Calculations on LiCa7Fe8Te8O48 (No. 1) (element: Fe) with PBEsol+U+V (U and V by linear response) yield a highest PBEsol+U+V on-site magnetic moment of 3.40 Bohr magnetons.
With PBEsol+U+V (U and V by linear response), we obtain for wolframite-type MnMoO4 (element: Mn) a highest PBEsol+U+V on-site magnetic moment of 4.17 Bohr magnetons.
Calculations on La4V3SiO16 (No. 5) (element: V) with PBEsol+U+V (U and V by linear response) yield a highest PBEsol+U+V on-site magnetic moment of 0.27 Bohr magnetons.
With PBEsol+U+V (U and V by linear response), we obtain for CaLa2Co2Si3O12 (I41/acd) (element: Co) a highest PBEsol+U+V on-site magnetic moment of 2.65 Bohr magnetons.
Calculations on NbReO6 (P-1) (element: Re) with PBEsol+U+V (U and V by linear response) yield a highest PBEsol+U+V on-site magnetic moment of 0.00 Bohr magnetons.